Simulation summary

compound, symmetry, functional, energy of mixing from Ba2PdS and Ba2PdTe in the Imma structure [meV/atom]
Ba4Pd2TeS, Imma, hybrid DFT (HSE06), 33.72